Calculations on La2Hf3O9 (I23, cubic) with r²SCAN+D3(BJ)-ATM yield a formation energy from the elements of -3.66 eV per atom.